DFT results

formula	system	method	remark	energy of the heaped or upright form less the flat-lying form [eV]
a 6-atom Re cluster on Ta(110)	unreacted with the surface	RPBE	the same calculation in r2SCAN+rVV10 missed its lab check	1.63